Simulation summary

Compound, Space group, Case, Method, Remark, Result, lab value
Zn3P2O8, P-1, "-2.25% uniaxial strain along [010], other dimensions held", DFT-r2SCAN, -, directionally averaged hole effective mass (harmonic mean) 1.688 mₑ; strain energy per atom 2.441 meV atom⁻¹; stress along the uniaxial loading direction (positive for tension) -3.161 GPa, -
Na2UO4, #55, "[100], [010] shear strain component = +3%", DD-RSH-CAM, -, computed E_gap 6.02 eV, -
In5GaP5As, #156, -, PBEsol+D3, -, E_form -0.23 eV/atom, -
Hf3AuN, Pm-3m, -1% biaxial strain in the (110) plane, rVV10, -, electronic DOS in a window of about ±0.2 eV centered on the Fermi energy 0.570 states/eV per atom; strain energy per atom 3.134 meV atom⁻¹; mean in-plane stress σ_∥ (positive = tensile) -2.940 GPa, -
CuCd2ScTe4, #39, -, rSCAN, doubtful: it includes the strain energy of another functional's geometry, energy relative to the I-42m ordering 5.150 meV atom⁻¹, -
PbGe2Cl6, #12, -3% [100] uniaxial strain, optB88-vdW, -, computed E_g^dir 2.702 eV, -
Ba2Bi2O7, C2/m, -, DFT-PBEsol, -, average volume per atom 21.4 Å³ per atom, -
InYPo2, R-3m, -, DFT-PBEsol, -, average volume per atom 34.1 Å³ per atom, -
Ag2CdGeSe2Te2, #42, -, DFT-PBEsol, -, average volume per atom 28.4 Å³ per atom, -
Cu2CdSiS2Se2, C2, +0.75% shear strain between [100] and [010], DFT-HSE06, -, mean NN distance 2.277 angstrom; minimum distance from Se to its nearest neighbors 2.287 angstrom; maximum distance from Se to its first-shell neighbors 2.653 angstrom, -
In2Si, #225, -, DFT-PBEsol, doubtful, electronic DOS in a window of about ±0.2 eV centered on the Fermi energy 0.212 states/eV per atom, -
Mn3IrRhSe8, #8, external pressure of 4 GPa, CHGNet 0.3.0 (machine-learned potential), not the ground state, average volume per atom 18.0 Å³ per atom, -
Ba5ZnCd5, #38, -, r2SCAN+SOC, -, electronic DOS in a window of about ±0.4 eV centered on the Fermi energy 0.866 states/eV per atom, -
NaCl-type HgS, -, -, PET-MAD-S 1.6 (machine-learned potential), doubtful: it includes the strain energy of another functional's geometry, E_form -0.08 eV/atom, "HgS (P3121): formation enthalpy = -58.2 kJ/mol (298 K, red form)"
CsLi3Ta4S12, Im-3, -, N12, -, average volume per atom 19.2 Å³ per atom, -
CuCo2GaTe4, #121, -, DFT-PBEsol, not the ground state; doubtful, electronic DOS in a window of about ±0.2 eV centered on the Fermi energy 0.854 states/eV per atom, -